Task: estimate the HSE06 with spin–orbit coupling result for an AlGaSb (Al content 62.5%)/AlGaSb (Al content 81.25%) heterostructure on a (001) Al0.8125Ga0.1875Sb substrate.
Answer: conduction-band offset (Al0.8125Ga0.1875Sb minus Al0.625Ga0.375Sb) 0.0468 eV, valence-band offset (Al0.625Ga0.375Sb minus Al0.8125Ga0.1875Sb) 0.0956 eV, calculated bandgap of Al0.625Ga0.375Sb 1.30 eV and calculated bandgap of Al0.8125Ga0.1875Sb 1.44 eV

Task: estimate the r2SCAN+rVV10 result for C2/m Y2Si2O7(010) on I-42d CuInSe2(110).
Answer: ideal work of separation (W_sep) 0.696 J/m2, shortest interatomic distance across the interface 2.15 Å and dipole potential step across the interface -1.64 eV

Q: What does r2SCAN+rVV10 give for a PtS(112) (P42/mmc)/Ta3N5(001) (Cmcm) junction?
A: The ideal work of separation (W_sep) is 1.51 J/m2, the shortest interatomic distance across the interface is 2.12 Å and the dipole potential step across the interface is 1.29 eV.

Task: estimate the r2SCAN+rVV10 result for a Mo(110) (Im-3m)/BaZnOS(110) (Cmcm) junction, coincidence cell 2 (remark: this method failed a lab check: work of separation).
Answer: ideal work of separation (W_sep) 2.29 J/m2

Q: What does r2SCAN+rVV10 give for an Y2C3(100) (I-43d)/Ru(10-10) (P63/mmc) junction?
A: The ideal work of separation (W_sep) is 3.05 J/m2, the shortest interatomic distance across the interface is 2.07 Å and the contact potential V_c is -1.87 eV.

Task: estimate the r2SCAN+rVV10 with HSE06 band edges result for WS2(0001) (P63/mmc) on a CaMg2N2(0001) (P-3m1) substrate.
Answer: valence-band offset (WS2 minus CaMg2N2) -0.470 eV and conduction-band offset (WS2 minus CaMg2N2) -2.27 eV

Q: What does r2SCAN+rVV10 give for Pmmn Cu3Al(100) on Fd-3m TiW(111) [bcc (111)]?
A: The shortest interatomic distance across the interface is 2.46 Å.

Task: estimate the r2SCAN+rVV10 result for a Rb2O(111) (Fm-3m)/MgBr2(0001) (P-3m1) junction, coincidence cell 2.
Answer: ideal work of separation (W_sep) 0.155 J/m2, shortest interatomic distance across the interface 3.47 Å and dipole potential step across the interface -0.648 eV